amorphous 4:2:3 indium-gallium-zinc oxide, O atom (neighbours Zn at 1.97 Å (which has 5 O), In at 2.10 Å (6 O), Ga at 2.14 Å (5 O), In at 2.23 Å (6 O)), defect-free, melt-quenched sample 2, broadened by 1 eV, energy scale aligned to the experimental peak of ZnO by LAK with a full core hole on r2SCAN geometries (remark: such values missed their lab check; a learned potential made the glass) => oxygen K-edge XAS onset (0.25 Mb cross-section threshold) 531.77 eV, absorption-weighted mean photon energy ⟨E⟩ at the O K edge from 528 to 548 eV 538.36 eV, energy position of peak 1 of 2 in the O K-edge X-ray absorption near-edge structure 534.8 eV, E_peak (O K-edge XAS, 2nd of 2 peaks) 538.8 eV
CH₃N_ad → CH₃_ad + N_ad on PtSi (011) (Si-terminated, axes b < a < c) by rev-vdW-DF2 (remark: not checked against measurements; the surface itself rearranges) => reaction energy for separately adsorbed reactants and products -0.02 eV
third transition state for Si–N bond cleavage by aqueous H₂F₃⁻ in the silicon nitride cluster model Si(NH₂)₂F-NHSiH₃, 3 further explicit waters, etchant at 1 mol/L, associative path; at this point: Si-O forms by B3LYP-D4/C-PCM => silicon–nitrogen separation along the bond to the leaving group 1.732 Å, absolute value of the imaginary frequency 101 cm-1, forming Si–O bond distance 2.640 Å, angle of the bond being formed to the leaving-group bond 83 deg
gas-phase reaction Nb(NtBu)(NMe2)3 → Nb(NtBu)H(NMe2)2 + MeN=CH2 by transition-state theory on CCSD(T)//PBE0-D3(BJ) (remark: not checked against measurements; the saddle lies below the separated products) => log10 of the first-order rate coefficient at the high-pressure limit, in s⁻¹, at 200 °C -6.1, log10 of the first-order rate coefficient at the high-pressure limit, in s⁻¹, at 300 °C -2.7, log10 of the first-order rate coefficient at the high-pressure limit, in s⁻¹, at 400 °C -0.2
cubic titanium(III) nitride [Fm3̄m], chlorine interstitial migration, at rest Cl takes a site of N and pushes that atom out, under 1 bar of Cl2, as if the solution stayed dilute and no compound formed by PBEsol + harmonic transition-state theory on rescaled r2SCAN geometries and vibrations (remark: not checked against measurements; the small cell strains the interstitial, raising its energy; the small cell strains the saddle, raising its energy) => log₁₀ of the permeability Φ (atoms m⁻¹ s⁻¹) at 100 °C -132.3, log₁₀ of the permeability Φ (atoms m⁻¹ s⁻¹) at 400 °C -65.5, log₁₀ of the permeability Φ (atoms m⁻¹ s⁻¹) at 800 °C -34.6
amorphous InGaZnO4 of low density (4.75 g/cm³), O atom (neighbours Ga at 1.84 Å (which has 3 O), Zn at 1.92 Å (4 O), In at 2.08 Å (5 O); 2.85 Å from the defect) at an O vacancy (charge +1; the missing O was bonded to 2 In and 1 Ga; nearest metals In at 1.8 Å, Ga at 2.0 Å, Zn at 3.0 Å, In at 3.1 Å and Ga at 3.4 Å) by r2SCAN (remark: a learned potential made the glass; this form is never the stable one in HSE06) => atomic s spin population ρs in the PAW sphere 0.004 electrons, l = 1 projected spin population in the atom's PAW augmentation sphere 0.060 electrons
aqueous oxidation of the Si-H bond of Si(OSiH3)(SiH3)2-H (a cluster model of silicon's native oxide) by HO2⁻, reactants plus 3 explicit H2O, etchant conc. 1 M, multistep oxidative route by LC-ωPBE-D3(BJ)/SMD//B3LYP-D4 (remark: this method missed its lab check) => effective activation Gibbs energy at 25 °C (maximum rise above the lowest preceding minimum, reactants included) 80.8 kJ/mol, base-10 logarithm of the per-bond Eyring rate in s⁻¹ at 25 °C and an etchant concentration of 1 mol L⁻¹ -1.4
Si [Fd-3m], Pt on Si's site at the 90° Shockley partial, Burgers vector 1/6⟨112⟩, line along ⟨110⟩, glide plane (111), core structure: glide set, with the double-period reconstruction, one defect per 15.4 Å of line by HSE06 on r2SCAN geometries (remark: the same calculation in r2SCAN missed its lab check) => Eb to the dislocation (Eb > 0 attractive), EF − E_VBM = 0.09 eV 0.94 eV, Eb to the dislocation (Eb > 0 attractive), EF − E_VBM = 0.97 eV 1.31 eV
bare W(110), reaction [CH3O3S]* + Mo(CO)6 → [CH3O3S]Mo(CO)5* + CO at a full inhibitor layer of methanesulfonic acid (bound by MeSO3H → CH3SO3* + ½ H2; 6.1 per nm²), 1.48 nm² cell by r2SCAN+rVV10 => reacting Mo-O distance at the transition state 3.23 Å, reacting Mo-C distance at the transition state 3.28 Å
F-43m InAs with [Tl_In] = 1.1×10²¹ cm⁻³ (6.25% of In sites), neutral dopant superlattice, r2SCAN+rVV10 cell parameters of the undoped host by r2SCAN (remark: not checked against measurements) => mean linear strain ε_lin if the fixed-cell constraint were released 0.147 %, solute lattice expansion coefficient (linear strain per solute number density) 1.32 Å^3, calculated bandgap shift caused solely by the dopants' lattice strain -0.024 eV
borophosphosilicate glass with a 3:2:14 molar ratio of boron to phosphorus to silicon (model composition Si₂₈B₆P₄O₇₅), one Kr atom, at the minimum-energy site of one simulation cell, centre 2.98 Å from the closest atom of the guest-free glass, closest contact Kr···O = 3.12 Å by rev-vdW-DF2 on r2SCAN+rVV10 geometries (remark: not checked against measurements; the glass is a bond-switching model) => solution energy (relative to the free gas, negative if bound) -0.16 eV
single Mg atom on Se-deficient freestanding monolayer 1T-HfSe₂, one Se atom removed from the top surface, adsorption site on approach from below by r2SCAN+rVV10 => QB(Mg) 1.65 e, site-projected moment of Mg (Hirshfeld scheme) 0.01 μB, net spin moment 2 μB, distance of closest approach between Mg and Se atoms 2.44 Å
wurtzite-structure Zn₀.₆₇Mg₀.₃₃O with 2.08% cation-site occupancy by hafnium and 2.08% charge-compensating metal-site vacancies, cell and ions relaxed to zero stress, single Zn₃₀Mg₁₆HfO₄₈ SQS cell by HSE06 (remark: not checked against measurements) => unit-cell dimension a 3.279 Å, lattice parameter c 5.124 Å
a-InZnO (In:Zn = 2:1), H atom (neighbours In at 1.86 Å (which has 4 O), In at 1.92 Å (5 O); nearest O at 2.62 and 2.68 Å; H at 2.18 Å) at an O vacancy holding two H (charge +1; as two H on metals; the missing O was bonded to 2 In and 2 Zn; nearest metals Zn at 2.1 Å, In at 2.3 Å, In at 2.5 Å, In at 3.0 Å and Zn at 3.3 Å) by HSE06 on r2SCAN geometries (remark: a learned potential made the glass; the structure isn't a minimum in HSE06; this form is never the stable one in HSE06) => ¹H isotropic hyperfine coupling constant 292 MHz, smallest-magnitude principal value of the ¹H hyperfine tensor 291 MHz, principal value of A(¹H) with the second-largest magnitude 292 MHz, largest-magnitude eigenvalue of the ¹H hyperfine matrix 293 MHz
bare W(110) as against amorphous SiO₂ with 4.1 × 10¹⁴ OH/cm², initial uptake of tris(dimethylamino)silane after the inhibitor (dimethylamino)trimethylsilane (100 Pa; a full layer wherever it stays), precursor gas at 10 Pa by transition-state theory on rev-vdW-DF2//r2SCAN+rVV10 (no better than guessing on published processes) (remark: this method missed its lab check on sticking probabilities; first steps on ideal surfaces, not a film's selectivity; one patch of a glass that a learned potential made; the limits are for a further step that takes 1 s or no time; the slab has a lower form; this approach missed its lab check on selectivity; uptake on SiO2 is rough; uptake on W(110) may be too high) => lower bound on the orders of magnitude by which uptake is faster on W(110) than on SiO₂ at 150 °C -2.2, lower bound on the orders of magnitude by which uptake is faster on W(110) than on SiO₂ at 250 °C -4.4, upper bound for the uptake rate on W(110) relative to that on SiO₂, as log10, at 150 °C 8.7, upper bound for the uptake rate on W(110) relative to that on SiO₂, as log10, at 250 °C 6.9
clean Si-Co-Si trilayer-terminated CoSi₂(111), Cl atom (in Cl2Si; bonded to Si; one of 2 alike) of reacted SiHCl3 (split into Cl2Si (on Co and Si), H (on Si) and Cl (on Co and Si)), adsorbed at an areal density of 0.91/nm² by PBEsol ΔSCF on r2SCAN+rVV10 geometries (remark: not checked against measurements; other products may be lower) => ΔBE(Cl 2p3/2) vs. Cl bonded to Si in SiHCl₃(g) (adsorbate-free surface work function Φ added) -2.21 eV